Simulation summary

CaSnN2 in R-3m
functional: r2SCAN meta-GGA
calculated Kane energy of the transition across the least direct gap: 3.14 eV
calculated height of the onset of absorption above the band gap: 0.21 eV

α-Ga2O3 in R-3c
functional: r2SCAN meta-GGA
calculated Kane energy of the transition across the least direct gap: 4.59 eV

vacancy-ordered double perovskite Rb2TeCl6
functional: r2SCAN+rVV10
calculated Kane energy of the transition across the least direct gap: 1.64 eV

Ba3CuZnSb3 in R3
functional: r2SCAN meta-GGA
calculated Kane energy of the transition across the least direct gap: 0.21 eV

Na2(BF4)(BH4) in No. 1, gap: G0W0, wavelength: 157, thickness: 500
functional: r2SCAN meta-GGA
calculated Kane energy of the transition across the least direct gap: 1.72 eV

Na2SnI4 in No. 2, gap: HSE06, wavelength: 589, thickness: 500
functional: r2SCAN meta-GGA
calculated Kane energy of the transition across the least direct gap: 2.99 eV

ThO2 in Pnma
functional: r2SCAN meta-GGA
calculated Kane energy of the transition across the least direct gap: 0.00 eV

Cd2Br5(CN) in Cm
functional: r2SCAN+rVV10
calculated Kane energy of the transition across the least direct gap: 0.00 eV

CaAl2P2 in No. 194
functional: r2SCAN meta-GGA
calculated Kane energy of the transition across the least direct gap: 3.67 eV

RbCaSb in P4/nmm
functional: r2SCAN+rVV10
calculated Kane energy of the transition across the least direct gap: 0.72 eV
calculated height of the onset of absorption above the band gap: 0.12 eV

CsAg2HS2 in No. 156
functional: r2SCAN meta-GGA
calculated Kane energy of the transition across the least direct gap: 1.90 eV
calculated height of the onset of absorption above the band gap: 0.07 eV